Simulation summary

formula & space group & case & method & remark & result \\
\hline
rhombohedral AlMgON & R3m & - & r2SCAN+rVV10 & - & hole polaron level above the VBM 1.21 eV; hole self-trapping energy 0.26 eV \\
rhombohedral Bi3PbMg5Li3 & R3m & (0001) facet & r²SCAN & may be polar & γ_surf 0.44 J/m2 \\
rhombohedral SnSr4O6 & R-3c & - & r2SCAN for the defects, against the other code's G0W0 band edges & - & p-type doping limit above the G0W0 VBM 1.83 eV; n-type dopability limit EC − EF (EC from one-shot GW) 1.15 eV \\
monoclinic Mo4Sr5Ba7N16 & P21 & point defect P_Mo & the study of a defect (r2SCAN, against HSE06's band edges) & - & mid-gap defect formation energy in the most favourable chemical-potential limit 0.38 eV \\